{"compound": "Ag3GeO4", "space_group": "P-43n", "method": "r2SCAN", "highest NQR transition frequency for O [MHz]": 0.994}
{"compound": "SrBa2TeO6", "space_group": "Fm-3m", "method": "r2SCAN", "highest NQR transition frequency for O [MHz]": 1.64}
{"compound": "filled skutterudite Fe4NdSb12", "method": "r2SCAN", "highest NQR transition frequency for Sb [MHz]": 66.8}
{"compound": "TmNaRb2Cl6", "space_group": "Fm-3m", "method": "r2SCAN+rVV10", "highest NQR transition frequency for Cl [MHz]": 2.87}
{"compound": "Al2Ir2CoTi2Li", "space_group": "P-4m2", "method": "r2SCAN", "highest NQR transition frequency for Al [MHz]": 0.187}
{"compound": "RhRbCs2Cl6", "space_group": "Fm-3m", "method": "r2SCAN+rVV10", "highest NQR transition frequency for Cl [MHz]": 17.7}
{"compound": "ThTl2TeO6", "space_group": "Fm-3m", "method": "r2SCAN", "highest NQR transition frequency for O [MHz]": 1.97}
{"compound": "AgCs2AsI6", "space_group": "Fm-3m", "method": "r2SCAN+rVV10", "highest NQR transition frequency for I [MHz]": 301}
{"compound": "MnCaRb2Cl6", "space_group": "Fm-3m", "method": "r2SCAN+U+rVV10", "highest NQR transition frequency for Cl [MHz]": 5.87}
{"compound": "NbIrSr2O6", "space_group": "Fm-3m", "method": "r2SCAN", "highest NQR transition frequency for O [MHz]": 1.32}
{"compound": "RuMnZrHf", "space_group": "P4mm", "method": "r2SCAN", "highest NQR transition frequency for Ru [MHz]": 5.26}
{"compound": "InCuFr2Cl6", "space_group": "Fm-3m", "method": "r2SCAN+rVV10", "highest NQR transition frequency for Cl [MHz]": 15.3}